DFT results

| crystal | functional | remark | reaction energy E_rxn, non-interacting separate adsorbates [eV] |
|---|---|---|---|
| splitting of adsorbed SiHI2 into adsorbed SiI2 and one hydrogen adatom on the silicon-terminated (10-11) plane of hexagonal MoSi2 | RPBE//rev-vdW-DF2 | not checked against measurements; the surface itself rearranges; an adsorbate has partly split | -0.58 |
| surface reaction Ta(CH3O)2(NH)* → Ta(CH3O)2* + NH* on the N termination of ε-phase TaN(10-11) | rev-vdW-DF2 | this method puts whole depositions too far uphill | 0.42 |